Formula & Symmetry & System & Theory & Remark & Volume per atom [Å^3/atom] \\
\hline
TiWCo6 & P4/mmm & - & DFT (PBE) & - & 11.5 \\
HfTiSi2O8 & I-4m2 & +2.4% biaxial strain in the (001) plane & DFT (PBE) & - & 10.8 \\
SrLa2Sn3O9 & P-3m1 & at 5 GPa & PET-OMat-S (machine-learned potential) & - & 14.5 \\
Fe5Co2Pd2Ni & Amm2 & -2% uniaxial strain along [100] & EAM (force field) & doubtful: it relaxed to a cell whose proportions differ from the given one's by over 8% & 12.1 \\